First-principles data

At the DFT-PBEsol level, burnt lime (+1.5% [001] uniaxial strain) shows a density ρ of 3.405 g/cc, a mean nearest-neighbour distance of 2.377 Å, a shortest Ca–neighbor distance in the first coordination shell of 2.377 Å, a distance from Ca to its farthest first-shell neighbor of 2.420 Å and a mean transverse normal strain of -0.299 %. Experimentally, unstrained CaO (Fm-3m) has a density of 3.32 g/cm³ (theoretical density).